cubic diamond (C), substitutional Au, charge +2, spin 1/2, about C3v symmetry, nucleus: C with 3 C at 1.48 to 1.51 Å and 1 Au at 1.90 Å, 3.16 Å from the atom with the most spin, mean of 3 alike
functional: PBEsol on HSE06 geometries
¹³C Fermi contact term a: 2.32 MHz
b(¹³C) (where A∥ = a + 2b): 5.08 MHz
Voronoi spin population of the atom: 0.041 electrons